Computed values

Compound	System	Method	Remark	Removal energy of the most easily removed site found, with surface species providing any ligands [eV]
14.9 H/nm² adsorbed on the initially bare 4H-SiC (11-20) surface	removal of one surface atom as SiH4(g), A = 1.07 nm² per surface cell	HSE06//r2SCAN+rVV10	not checked against measurements; an upper bound	7.60
Si(111), with one F on each top Si atom, after adsorbing 6.9 F per nm²	removal of one surface atom as SiF3(g), 1.15 nm² cell	r2SCAN+rVV10	not checked against measurements; a rebuilt layer, which a real surface needn't reach; an upper bound	2.67